First-principles data

a shorted capacitor of polar (Pca21) ZrO2 (001) between Mo(110) electrodes, 8 cation planes thick, bcc Mo strained to fit the film, abrupt single-domain model, polarization counted from cubic fluorite, with 1/2 O removed and 1/2 N added for each outermost cation at its top interface, polarized away from the top interface
functional: PBEsol on r²SCAN+rVV10 geometries
remark: not checked against measurements
E_⊥ in the film (normal to the film plane, negative if opposing P): 0.5 MV/cm

Pb_W in free-standing monolayer 2H-WSe2
functional: rev-vdW-DF2
remark: such values missed their lab check
(−/2−) double acceptor level above the valence band: 1.67 eV
(−/2−) double acceptor level below the conduction band: -0.07 eV
ε(-1/-2) − E_vac: -3.64 eV

bare 2×2 adatom–rest-atom reconstructed (111) face of Si, reacted HCl (split into Cl (on Si) and H (on Si)), surface concentration Γ = 0.65 nm⁻²
functional: r²SCAN on r²SCAN+rVV10 geometries
remark: the real surface's full reconstruction is left out; other products may be lower
E_vac(with adsorbate) − E_vac(without adsorbate): 0.11 eV

amorphous In-Zn oxide (In:Zn = 1:2), O atom (bonded to 4 Zn; 3.46 Å from the defect) at an O vacancy (charge 0; the missing O was bonded to 2 In and 2 Zn; nearest metals In at 1.7 Å, Zn at 2.1 Å, Zn at 2.4 Å, In at 2.6 Å and Zn at 3.2 Å)
functional: LAK on r²SCAN geometries
remark: such values missed their lab check; a learned potential made the glass; it may ionize in a larger cell
¹⁷O quadrupole coupling constant (C_Q): -3.12 MHz